{"compound": "orthorhombic TiSi2", "space_group": "Fddd, no. 70", "system": "Ar_i defect, Ar on the Si site with that Si pushed off-site, p(Ar) = 1 bar, provided no compound forms", "method": "DFT (r2SCAN)", "remark": "not checked against measurements; the small cell strains the interstitial, raising its energy", "common logarithm of the equilibrium Ar-to-host atom ratio in solid solution at 100 °C": -121.0, "common logarithm of the equilibrium Ar-to-host atom ratio in solid solution at 400 °C": -70.1, "common logarithm of the equilibrium Ar-to-host atom ratio in solid solution at 800 °C": -46.5}
{"compound": "trigonal Ta2N", "space_group": "P-31m, no. 162", "system": "Ar_i defect, at 1 bar Ar, assuming no compound formation", "method": "DFT (r2SCAN)", "remark": "not checked against measurements; the lowest interstitial has a host atom off its site, which may take a high barrier to reach; in the undisturbed crystal it would dissolve less, bind to vacancies more strongly and perhaps move faster", "common logarithm of the equilibrium Ar-to-host atom ratio in solid solution at 100 °C": -167.1, "common logarithm of the equilibrium Ar-to-host atom ratio in solid solution at 400 °C": -95.8, "common logarithm of the equilibrium Ar-to-host atom ratio in solid solution at 800 °C": -62.7}